{"formula": "Mg2 O4 Zr1", "sg": "Fd-3m", "xc": "rigid-ion Morse (force field)", "elastic constant C11 [GPa]": 139.6, "elastic constant C12 [GPa]": 152.5, "elastic constant C44 [GPa]": 84.63}
{"formula": "NiCoB2", "sg": "Pmn21", "xc": "r2SCAN+rVV10", "theoretical band gap [eV]": 0.00}